HSE06 on r2SCAN geometries run on low-density amorphous InGaZnO4 (5.24 g/cm³), O atom (bonded to 1 In, 1 Ga and 1 Zn; 2.32 Å from the defect) at an O vacancy holding one H (charge -1; as H on metal; the missing O was bonded to 2 Ga and 1 Zn; nearest metals Ga at 1.4 Å, Ga at 1.4 Å, Zn at 1.9 Å, Ga at 3.8 Å and In at 3.8 Å) (remark: such values missed their lab check; a learned potential made the glass; metals trap two of the electrons, and in HSE06 such forms are almost never as stable as charge +1) finished: quadrupole coupling C_Q of ¹⁷O = -7.40 MHz
r2SCAN+rVV10 run on ZrF4 on α-cristobalite SiO2(101) with 4.9 single silanols per nm², coverage 0.61 per nm², intact finished: net Bader charge on the adsorbate = -0.06 e, vacuum level shift on adsorption = 0.55 eV
B2GP-PLYP-D3(BJ)//ωB97X-D3(BJ) run on gas-phase dissociative ionization e⁻ + ZrCl3(SMe) → ZrCl3⁺ + SMe + 2 e⁻ (remark: not checked against measurements) finished: thermochemical threshold energy at 0 K = 11.51 eV
DD-PBE0 on r2SCAN geometries run on Pb interstitial in a-Al2O3, mean over cells' lowest sites (remark: not checked against measurements; a learned potential made the glass; charge or spin leaves the guest in some cells) finished: transition level above valence band (+2/0) = 4.86 eV
transition-state theory on optB88-vdW//r2SCAN+rVV10 run on bare ruthenium(0001), reaction BuSH → SBu* + H* (by S-H scission; BuSH = butanethiol), 1.01 nm² cell, gas at 10 Pa (remark: r2SCAN+rVV10 missed its lab check on sticking probabilities) finished: log10 of the net rate per site in s⁻¹, ignoring competing reactions (150 °C) = 4.4, log10 of the net rate per site in s⁻¹, ignoring competing reactions (250 °C) = 4.4, log10 of the net rate per site in s⁻¹, ignoring competing reactions (350 °C) = 4.3, log10 of the net rate per site in s⁻¹, ignoring competing reactions (450 °C) = 4.3
HSE06 + transition-state theory with a kT/h prefactor run on a Si dangling bond (backed by three Si) near the interface of Al2O3 on Si(001), 0.9 Å into the Si from interface 1, the upper (001) face of Si against Al2O3, total charge 0, reaction: Si-H → bare Si + H in a nearby bond (remark: one path at one site in one model; this method missed its lab check) finished: log10 of the zero-point-corrected forward rate per second (at 125 °C) = -11.2, log10 of the zero-point-corrected forward rate per second (at 400 °C) = -1.1
rev-vdW-DF2//r2SCAN+rVV10 run on amorphous Al2O3 surface with 7.2 OH groups per nm² after chemisorption of Mo(C6H6)2 as Mo(C6H6)* with elimination of C6H6, reaction Mo(C6H6)* + H2 → MoH(C6H6·H)*, 1.11 nm² cell (remark: not checked against measurements; a lower path may exist; one patch of a glass that a learned potential made; the precursor's own reaction is doubtful; the slab has a lower form) finished: activation barrier (from the adsorbed state) = 1.08 eV, transition-state energy (relative to the separated reactants) = 0.78 eV
DFT-r2SCAN run on oxygen grain boundary diffusion in fcc rhodium at the Σ9 (221)[1-10] symmetric tilt GB (remark: this method missed its lab check) finished: energy of the substitutional O above the most stable state of O there = 0.43 eV, energy of the interstitial O above the most stable state of O there = 0.00 eV